Simulation summary

| Compound | Symmetry | Case | Theory | Remark | Result |
|---|---|---|---|---|---|
| Nb6AlSiC4 | No. 187 | neutral point defect V_Al, 48-atom cell | PBE | - | density of states within about 0.4 eV of the Fermi energy 0.412 states/eV per atom |
| paramelaconite (Cu4O3) | - | neutral point defect V_O (site 1 of 2), 28-atom cell | PBEsol | - | density of states within about 0.4 eV of the Fermi energy 0.489 states/eV per atom; electron spin polarization in an energy window around EF -5.94 %; maximum local spin moment 0.150 μB |
| Ti3Nb2CN4 | Cm | neutral Nb vacancy (next to 2 C and 4 N), 30-atom cell | WC | - | density of states within about 0.4 eV of the Fermi energy 0.325 states/eV per atom |
| NiAs-type TiAs(11-20) surface | - | 9.0 Å film | PBEsol | - | density of states within about 0.4 eV of the Fermi energy 0.799 states/eV per atom |
| TaMoS2Se2 | No. 187 | point defect Sb_Mo, 1 in 4 | PBE+D3(BJ) | doubtful | density of states within about 0.4 eV of the Fermi energy 0.527 states/eV per atom |
| Al2Pd3 | No. 139 | neutral point defect V_Pd (14-fold site), 25-atom cell | r²SCAN | - | density of states within about 0.4 eV of the Fermi energy 0.321 states/eV per atom |
| BaGa3Au2 | P-3m1 | - | r²SCAN | - | density of states within about 0.4 eV of the Fermi energy 0.416 states/eV per atom |
| SrCd | No. 221 | - | RPBE | - | density of states within about 0.4 eV of the Fermi energy 0.681 states/eV per atom |
| PtPdGeSi | No. 6 | point defect Fe_Pt (site 2 of 2), 1 in 8 | PBEsol | - | density of states within about 0.4 eV of the Fermi energy 0.274 states/eV per atom |
| Hf2TiC3 | No. 164 | neutral point defect V_Ti, 24-atom cell | r²SCAN | - | density of states within about 0.4 eV of the Fermi energy 0.266 states/eV per atom |
| body-centered cubic Nb | - | - | r²SCAN | - | density of states within about 0.4 eV of the Fermi energy 1.356 states/eV per atom |
| V2TaNbO8 | No. 21 | - | PBEsol | doubtful | density of states within about 0.4 eV of the Fermi energy 0.509 states/eV per atom; electron spin polarization in an energy window around EF 88.24 % |
| HfMoC | No. 156 | neutral point defect V_Hf, 27-atom cell | PBE | doubtful: the average over energy may be far from the value at the Fermi level itself, and can even change the other way | density of states within about 0.4 eV of the Fermi energy 0.621 states/eV per atom |
| Ga3NPAs | No. 156 | - | vdW-DF-cx | - | density of states within about 0.4 eV of the Fermi energy 0.082 states/eV per atom |
| BaSn5 | No. 191 | - | AM05 | - | density of states within about 0.4 eV of the Fermi energy 0.488 states/eV per atom |
| Ru3Pt | No. 44 | neutral point defect Ru_Pt, 36-atom cell | PBEsol | - | density of states within about 0.4 eV of the Fermi energy 1.041 states/eV per atom |
| TiSi2 | No. 11 | - | PBEsol | - | density of states within about 0.4 eV of the Fermi energy 0.280 states/eV per atom |
| ZrTiNbN3 | I4mm | - | PBEsol | - | density of states within about 0.4 eV of the Fermi energy 0.409 states/eV per atom |
| WGe2 | No. 139 | point defect Bi_Ge, 1 in 18 | r²SCAN | doubtful: the average over energy may be far from the value at the Fermi level itself, and can even change the other way | density of states within about 0.4 eV of the Fermi energy 0.247 states/eV per atom |
| Si2CGe | No. 156 | - | LDA | - | density of states within about 0.4 eV of the Fermi energy 0.209 states/eV per atom |
| PdNiSi2 | P21/m | Pt substituting for Pd, 1 in 8 | PBE | - | density of states within about 0.4 eV of the Fermi energy 0.326 states/eV per atom |
| Hf3CN2 | No. 164 | point defect Pb_Hf (site 2 of 3), 16.7% Pb | PBEsol | - | density of states within about 0.4 eV of the Fermi energy 0.183 states/eV per atom |
| TaSnSe4 | No. 164 | neutral point defect Se_Sn, 24-atom cell | r2SCAN+rVV10 | - | density of states within about 0.4 eV of the Fermi energy 0.295 states/eV per atom |
| SbVSe4 | No. 187 | under +2% of biaxial strain in the (0001) plane (on the ordered crystal's own axes) | rev-vdW-DF2 | - | density of states within about 0.4 eV of the Fermi energy 0.583 states/eV per atom; electron spin polarization in an energy window around EF -7.33 %; maximum local spin moment 0.989 μB |